Computed values

*C2H4 → *CH2CH + *H over Mo(111) / RPBE//rev-vdW-DF2 / activation energy from the adsorbed reactant 0.73 eV / ETS relative to the gas-phase reactant -0.07 eV
reaction Ru(EtCp)2* → Ru(EtCp)* + (EtCp)* on Ru(0001) precovered with 3.8 NH per nm², 1.59 nm² of surface per periodic cell / r2SCAN+rVV10//rev-vdW-DF2 (remark: the same calculation in rev-vdW-DF2 missed its lab check on clean surfaces' barriers; a lower path, on which other bonds change too, may exist; the path may rise further; only an estimate, as no saddle converged) / activation energy from the adsorbed reactant 2.07 eV / ETS relative to the gas-phase reactant 0.76 eV